## SiO2 on the polar faces of GaN, interstitial H (charge -1; 5.2 Å into the GaN from the interface at the Ga face (0001) of GaN; nearest its centre are H at 0.0 Å, Ga at 1.8 Å and Ga at 1.8 Å) in a stack
PBEsol on HSE06 geometries results
remark: atoms' shifts narrowly missed their lab check; one small model of the interface
initial-state Ga 2p binding-energy shift caused by the defect (one atom 3.7 Å from the defect's centre): -0.40 eV
initial-state Ga 2p binding-energy shift caused by the defect (mean over 3 atoms 3.8 Å from the defect's centre): -0.40 eV